First-principles data

Q: What does r²SCAN give for BaMg12 (space group I4/mmm) (remark: metallic, and in good metals electrons carry most of the heat)?
A: The K/G is 1.36, the longitudinal wave speed c$_L$ is 5.61 km s⁻¹, the transverse sound velocity is 3.42 km s⁻¹, the average sound velocity is 3.78 km s⁻¹, the θ$_D$ is 382 K and the κ$_L$,min is 0.80 W/(m·K).

Task: estimate the r²SCAN result for CaYSe$_2$F (space group P4/nmm).
Answer: K/G 4.16, longitudinal wave speed c$_L$ 4.31 km s⁻¹, transverse sound velocity 1.84 km s⁻¹, average sound velocity 2.08 km s⁻¹, θ$_D$ 218 K and κ$_L$,min 0.55 W/(m·K)